Simulation summary

formula & space group & system & method & result \\
\hline
wadsleyite (magnesium orthosilicate) & - & +0.5% uniaxial strain parallel to [001] & PET-OMAD-S (machine-learned potential) & strain energy 0.171 meV atom⁻¹; uniaxial stress σ (positive in tension) 1.104 GPa \\
ordered GaP₀.₄As₀.₄Sb₀.₂ & Cm & -4.5% (001) biaxial strain & MACE-MPA-0 (machine-learned potential) & strain energy 34.61 meV atom⁻¹; half-trace of the in-plane stress tensor (compression negative) -5.359 GPa \\
titanium nitride (TiN) & P6₃/mmc & -2% uniaxial strain parallel to [112̄0] & GFN1-xTB (tight binding) & strain energy 4.264 meV atom⁻¹; uniaxial stress σ (positive in tension) -7.311 GPa \\
K2S3 & Cmc21 & -1.5% biaxial strain in the (001) plane & r²SCAN+D3(BJ)-ATM & strain energy 1.691 meV atom⁻¹; half-trace of the in-plane stress tensor (compression negative) -0.681 GPa \\
BaPbSn₂O₆ & P4/mmm & -1% uniaxial strain parallel to [110] & SevenNet-l3i5 (machine-learned potential) & strain energy 0.959 meV atom⁻¹; uniaxial stress σ (positive in tension) -2.141 GPa \\
TaNb5As2P4 & Imm2 & -0.5% biaxial strain in the (001) plane & SevenNet-l3i5 (machine-learned potential) & strain energy 0.886 meV atom⁻¹; half-trace of the in-plane stress tensor (compression negative) -1.694 GPa \\
Rb2AgInBr6 & Fm-3m & +2.4% biaxial strain in the (001) plane, other dimensions held & PET-OMat-S (machine-learned potential) & strain energy 5.397 meV atom⁻¹; half-trace of the in-plane stress tensor (compression negative) 0.875 GPa \\
MnCu₇Sb₄ & Amm2 & +1% uniaxial strain parallel to [001] & PET-OMat-S (machine-learned potential) & strain energy 0.539 meV atom⁻¹; uniaxial stress σ (positive in tension) 1.037 GPa \\
AgNiCu₂Al₄ & Pmmm & +4.5% (001) biaxial strain & PET-OMat-S (machine-learned potential) & strain energy 7.558 meV atom⁻¹; half-trace of the in-plane stress tensor (compression negative) 1.782 GPa \\
GeBiSbTe₄ & C2/m & -2% (001) biaxial strain & GGA-PBE & strain energy 5.770 meV atom⁻¹; half-trace of the in-plane stress tensor (compression negative) -1.221 GPa \\
anatase-type zirconia & I4₁/amd & under uniaxial strain of +3% in the [001] direction, other dimensions fixed & GGA-PBEsol & strain energy 8.011 meV atom⁻¹; uniaxial stress σ (positive in tension) 6.340 GPa \\
RhPd2 & C2/m & -0.75% uniaxial strain along [100] & PET-MAD-S 1.6 (machine-learned potential) & strain energy 0.527 meV atom⁻¹; uniaxial stress σ (positive in tension) -1.552 GPa \\